First-principles data

Formula & System & Theory & Remark & Bader atomic charge of the Ru atom taking part in the reaction, at the transition state [e] & Bader atomic charge of the C atom taking part in the reaction, at the transition state [e] & Bader atomic charge of the O atom taking part in the reaction, at the transition state [e] \\
\hline
clean (0001) facet of Ru & reaction C2H3O2* → C2H3O* + O* at a full inhibitor layer of acetic acid (bound by AcOH → C2H3O2* + ½ H2; 7.6 per nm²), cell footprint 1.57 nm² & r2SCAN+rVV10 & other bonds change too & 0.32 & 0.92 & -0.90 \\